First-principles data

Within a collision-limit estimate on PBE0-D3(BJ), the gas-phase reaction Zr(SMe)4 → Zr(SMe)3 + SMe (remark: not checked against measurements) is found to have an upper bound on log10(k∞/s⁻¹) at 200 °C of -20.2, an upper bound on log10(k∞/s⁻¹) at 300 °C of -13.4 and an upper bound on log10(k∞/s⁻¹) at 400 °C of -8.6. Within RPBE//rev-vdW-DF2, the reaction Al(C2H5)2Cl* → Al(C2H5)Cl* + C2H5* on Al-terminated θ-CuAl2(001) (remark: this method puts whole depositions too far uphill) is found to have a reaction energy at infinite separation of the adsorbed species of -0.28 eV. Within scalar-relativistic MP2, an isolated Ni⁰–Tc⁰ atom pair (lowest-energy electronic solution found, classical scattering integral over the repulsive part of the pair potential, energy as ECM) (remark: not checked against measurements; less sure, as one determinant describes the pair poorly; far from CCSD(T), as second order isn't enough) is found to have a diffusion cross section at 100 eV of 3.70 Å², a diffusion cross section at 300 eV of 2.40 Å², a diffusion cross section at 1000 eV of 1.37 Å² and a diffusion cross section at 3000 eV of 0.746 Å². the exchange reaction MoOCl4(g) + BH3(g) → MoH(O)Cl3(g) + BH2Cl(g) was studied in CCSD(T)//ωB97X-D3(BJ) (remark: not checked against measurements), where its ΔrH(298 K) equals -49.3 kJ/mol. The reaction Mo(NMe2)4 → C8H23MoN4* + H* (by C-H scission; Mo(NMe2)4 = tetrakis(dimethylamido)molybdenum) at a full inhibitor layer of acetic acid (bound by AcOH → C2H3O* + O* + ½ H2; 3.9 per nm²) on pristine Mo(110) (in-plane cell area 1.54 nm²) was studied in r²SCAN+rVV10 (remark: not checked against measurements; an unconfirmed saddle), where its ΔE‡ relative to the separated reactants equals 0.07 eV and its change in transition-state energy on inhibition, inhibited minus uninhibited, most favourable site on each surface equals 4.01 eV. Within DFT-PBEsol, a 3-atom silver nucleus on the clean α-Al2O3(0001) surface (adsorption only, no surface reaction) (remark: the same calculation in r2SCAN+rVV10 missed its lab check; the flat form isn't level) is found to have an energy of the heaped or upright form less the flat-lying form of 0.13 eV. Within DFT-r2SCAN, an In atom (bonded to 6 O; 2.77 Å from the defect) at interstitial H (charge +1; as a hydroxyl; nearest metals In at 2.4 Å, Ga at 2.7 Å, In at 2.7 Å, In at 2.8 Å and In at 2.9 Å) in In-Ga-O in the amorphous phase (In:Ga at. ratio 3:1) (remark: such values missed their lab check, which had only other elements; a learned potential made the glass) is found to have a C_Q (e²qQ/h) of ¹¹⁵In of 361 MHz and a η (EFG) of 0.25. Na at an Ta site in a-TaC (mean value over the sites sampled) was studied in DFT-r2SCAN (remark: not checked against measurements; a learned potential made the glass; some hops end in hardly any well; only 2 sites gave a value; sites were chosen for an easy hop of the host's atom), where its ΔE‡ for the hop into a neighboring Ta vacancy equals 0.60 eV. An O atom (of a hydroxyl; neighbours Ga at 1.85 Å (which has 4 O), In at 2.18 Å (5 O); H at 0.992 Å; 0.99 Å from the defect) at interstitial H (charge -1; as a hydroxyl; nearest metals Ga at 2.5 Å, In at 2.6 Å, Zn at 2.8 Å, In at 3.0 Å and In at 3.1 Å) in amorphous InGaZnO4 of low density (5.24 g/cm³) was studied in LAK on r²SCAN geometries (remark: such values missed their lab check; a learned potential made the glass; metals trap two of the electrons, and in HSE06 such forms are almost never as stable as charge +1), where its ¹⁷O quadrupole coupling C_Q (eQV_zz/h) equals 6.08 MHz and its η (EFG) equals 0.63. Within r²SCAN-D4/SMD//B3LYP-D4, the Si–Si bond-breaking reaction between OH⁻ and Si(SiH3)(SnH3)(OH)-SiH3, a cluster model for SiGeSn, in water (3 added explicit waters, c(etchant) = 1 mol/L, along the associative path) (remark: this method missed its lab check; in ωB97M-V/SMD it lies below a neighboring minimum, so is no barrier from that side) is found to have a relative Gibbs energy of TS2 (Si-Si cleavage, 25 °C, separated reactants = 0) of 23.7 kJ/mol. Within TASK, interstitial H near the SiO2/Si(110) interface (depth 0.0 Å in Si (interface 2), bonded to 1 O in charge state +1 and to 1 Si in charge state -1) (remark: one site in one model; a metastable level in HSE06; a charge may be bound only by the small cell; the same calculation in HSE06 missed its lab check) is found to have an ε(0/-1) − E_VBM, Si of 0.28 eV. Within PBEsol on rescaled r²SCAN geometries, a free-standing (001) slab, 2.34 nm thick, of TiSi2 in Fddd, no. 70 (a < b < c, 11 atomic layers thick, T = 300 K, transport along [100]) (remark: not checked against measurements) is found to have a ballistic conductance per unit width at E − EF = -0.2 eV of 17.8 G₀/nm, a ballistic conductance per unit width at E − EF = -0.1 eV of 16.2 G₀/nm, a ballistic conductance per unit width at E − EF = +0.1 eV of 15.5 G₀/nm and a ballistic conductance per unit width at E − EF = +0.2 eV of 17.0 G₀/nm. Ni vacancy in Ni2Si in Pnma was studied in RPBE + transition-state theory with r²SCAN vibrations (remark: the same calculation in r2SCAN missed its lab check on diffusion in compounds), where its log₁₀ of the defect's own diffusivity parallel to c (cm²/s, not multiplied by defect concentration) at 300 °C equals -10.4. Within DFT (LDA), Hf0.5Zr0.5O2:(Ga,Ta) in the polar Pca2₁ phase, on 6.25% and 6.25% of cation sites respectively (stress-free, Hf14Zr14Ga2Ta2O64 SQS supercell, one configuration) (remark: not checked against measurements) is found to have a BH of 218 GPa and a shear modulus (Voigt–Reuss–Hill average) of 107 GPa. Within B3LYP-D4/C-PCM, the second intermediate in the aqueous cleavage of the Si-O bond of Si(OH)3-OGe(OH)3 (a cluster model of SiGe's oxide) by water (helped by H3PO4) (3 further explicit waters, etchant at 1 mol/L, associative path; at this point: adduct) is found to have a Si(central)–O(leaving) bond length of 1.799 Å. Within rev-vdW-DF2//r²SCAN+rVV10, the etch step *Mg + *OH + HBr(g) → *Mg-Br + H2O(g) (HBr turning OH into H2O) on hydroxylated MgO(111), with 13.1 bridging OH per nm² (A_cell = 0.91 nm²) (remark: not checked against measurements) is found to have an E(separated products) − E(separated reactants) of -0.37 eV. an extra sodium atom in a bond-switched, ordinary-density glassy SiO2 model (total charge +1, sample mean over the set of cells) was studied in r²SCAN+rVV10 on r²SCAN geometries (remark: not checked against measurements; the glass is a bond-switching model), where its overall barrier to travel 10 Å from the most stable position equals 0.44 eV. The reaction O-[C4H12NSi]* + AlMe3 → O-AlMe2* + [C4H12NSi]Me (AlMe3 = trimethylaluminium) at a full inhibitor layer of bis(dimethylamino)dimethylsilane (bound by SiMe2(NMe2)2 + H* → SiC4H12N* + C2H7N; 2.1 per nm²) on amorphous SiO2 with 4.1×10¹⁴ OH/cm² (lateral cell area 1.45 nm², under 10 Pa of gas) was studied in transition-state theory on r²SCAN+rVV10 (remark: not checked against measurements; one patch of a glass that a learned potential made; the slab has a lower form; with estimated vibrations), where its log10 of the prefactor of the reaction from the adsorbed state in s⁻¹ at 250 °C equals 13.1 and its log k (base 10, k in s⁻¹) for the surface reaction from the adsorbed state at 250 °C equals -5.9. Within DFT-r2SCAN, O vacancy with 2 added F atoms near the amorphous SiO2/amorphous InGaZnO4 interface (in the amorphous InGaZnO4, 2.2 Å away from interface 1) (remark: one site in one model; a lower structure may be missing; not checked against measurements) is found to have a dissociation energy into 2 separate interstitial F atoms 5.1 Å into amorphous InGaZnO4 (positive if bound), Fermi level at the valence band maximum of amorphous InGaZnO4 of 0.64 eV, an energy gained by binding 2 separate interstitial F atoms from 5.1 Å into a-InGaZnO4 (positive if bound), EF at the middle of the a-InGaZnO4 band gap of 2.70 eV and a dissociation energy into 2 separate interstitial F atoms 5.1 Å into amorphous InGaZnO4 (positive if bound), Fermi level at the conduction band minimum of amorphous InGaZnO4 of 2.70 eV. Within PBEsol (partly with r²SCAN force constants) + T-matrix and Boltzmann transport, a Rh-for-Si substitution (Rh_Si) in 4H-SiC (4H, hexagonal silicon site, +1 charge state, defect density 1e20 cm⁻³, electron-phonon scattering neglected, isotropic average) (remark: the same calculation in r2SCAN missed its lab check on dopants that give free carriers; the defect's scattering is probably a little low; from a small supercell, whose images affect the defect strongly) is found to have a phonon thermal conductivity at 200 K of 250 W/m-K, a phonon thermal conductivity at 400 K of 122 W/m-K and a phonon thermal conductivity at 600 K of 84.8 W/m-K. the reaction cyclo[CH(O)CH2CH2CHCHCH2CH2CH]* → cod* + O* on Ru(0001) (cod: 1,5-cyclooctadiene) was studied in harmonic transition-state theory on optB88-vdW//rev-vdW-DF2 (remark: the same calculation in rev-vdW-DF2 missed its lab check on barriers), where its base-10 logarithm of the forward reaction rate constant in s⁻¹ at 200 °C equals 6.8, its base-10 logarithm of the forward reaction rate constant in s⁻¹ at 300 °C equals 7.9, its base-10 logarithm of the forward reaction rate constant in s⁻¹ at 400 °C equals 8.8 and its log10 of the reverse rate constant in s⁻¹ at 300 °C, per site at unit coverages equals -1.0. Within scalar-relativistic LDA, an isolated pair of neutral He and Ga atoms (lowest electronic state found, relative to the separate atoms) (remark: not checked against measurements) is found to have a potential energy of interaction with the atoms 0.3 Å apart of 523.4 eV, a potential energy of interaction with the atoms 0.35 Å apart of 356.7 eV, a potential energy of interaction with the atoms 0.4 Å apart of 253.8 eV, a potential energy of interaction with the atoms 0.45 Å apart of 187.2 eV, a potential energy of interaction with the atoms 0.5 Å apart of 141.6 eV and a potential energy of interaction with the atoms 0.6 Å apart of 84.32 eV. the transition state of the gas-phase silylation Ru(Me-amd)2(CO)2 + Si2H6 → Ru(Me-amd)(SiH3)(CO)2 + SiH3N(C(CH3)(NCH3))(CH3) (singlet path; Me-amd: N,N'-dimethylacetamidinate) was studied in ωB97X-D3(BJ), where its d(Si–N) of the forming bond equals 2.14 Å and its Si–N Mayer bond order (forming bond) equals 0.35. Within DFT-HSE06, an As-for-Ge substitution (As_Ge) in alpha-quartz GeO2 (remark: this method missed its lab check) is found to have a max. stable charge state q of 1 e and a minimum stable charge state of -1 e. Within scalar-relativistic r²SCAN, an isolated Kr⁰–Cs⁰ atom pair (different orbitals for different spins, lowest state found) is found to have a N↑ − N↓ at 3.75 Å separation of 1. Within RPBE//rev-vdW-DF2, Al(CH3CH(CH2)CH3)3 adsorbed on Al/Ni-terminated NiAl(110) precovered with 12.2 Al per nm² (slab cell with a surface area of 1.64 nm²) (remark: the same calculation in rev-vdW-DF2 missed its lab check on clean surfaces) is found to have an adsorbate binding energy (negative = attractive) of 0.47 eV. Within ωB97X-D3(BJ), the gas-phase abstraction Ru(EtCp)2 + OH → Ru(cyclo[C(CHCH3)CHCHCHCH])(EtCp) + H2O is found to have a q_Hirshfeld(Ru) in product 1 of 0.30 e, a length of the newly formed O–H bond in the second product of 0.96 Å, an O-H Mayer BO (bond formed, product 2) of 1.00 and a Hirshfeld charge of the oxygen atom in the second product of -0.33 e. Within r²SCAN+rVV10, free-standing monolayer arsenene (buckled honeycomb) (remark: such values missed their lab check) is found to have a valence band edge position relative to vacuum of -5.67 eV. O_i defect in amorphous Ga-Zn oxide, cation ratio Ga:Zn = 1:5 (site where the 0 charge state forms a peroxide anion, one O coordinated to three Zn at 2.01, 2.05 and 2.08 Å, the other to two Zn at 2.00 and 2.14 Å) was studied in DFT-HSE06 (remark: a learned potential made the glass; not checked against measurements, and a related check on crystals missed; one site in one model; includes a lasting rearrangement of the glass), where its (2-/0) thermodynamic transition level above the valence band edge equals 1.44 eV. A Ga atom (bonded to 5 O; to 4 O without the defect; 3.42 Å from the defect) at an O vacancy holding one H (charge +1; as H on metal; the missing O was bonded to 3 Ga; nearest metals Ga at 1.8 Å, Ga at 2.0 Å, Ga at 2.3 Å, Ga at 3.1 Å and Ga at 3.2 Å) in amorphous form of Ga2O3 was studied in LAK on r²SCAN geometries (remark: such values missed their lab check; a learned potential made the glass; the sign means little, as η is near 1), where its C_Q (e²qQ/h) of ⁷¹Ga equals -11.6 MHz. Within DFT-r2SCAN, a Si dangling bond (backed by three C) with added SH near the interface of SiO2 on the polar faces of 4H-SiC (0.8 Å inside 4H-SiC from interface 1, SiO2/4H-SiC on the (0001) Si face) (remark: one site in one model; the site was built around H, so may be tight; a lower structure may be missing; not checked against measurements) is found to have a binding energy (positive if bound) relative to a free SH radical, charge +1 before and after of 0.43 eV. Within DD-RSH-CAM, As on In's site in zinc-blende InSb in F-43m (remark: a charge may not be stable; a lower state may be missing; this method missed its lab check) is found to have a max. stable charge state q of 2 e.